First-principles data

crystal & case & functional & remark & C 1s initial-state CLS (binding-energy scale, perfect-crystal reference) of one atom at a distance of 4.4 Å from the defect centre [eV] & C 1s initial-state CLS (binding-energy scale, perfect-crystal reference) of one atom at a distance of 4.5 Å from the defect centre [eV] & C 1s initial-state CLS (binding-energy scale, perfect-crystal reference) of one atom at a distance of 4.6 Å from the defect centre [eV] \\
\hline
4H-SiC & fluorine-nitrogen pair (F_C–N_C), polytype 4H, defect charge 0, on two C sites with C–Si distances of 1.89 Å (×4) and 1.88–1.90 Å (×4), respectively & r²SCAN & such values missed their lab check & -0.13 & -0.18 & 0.32 \\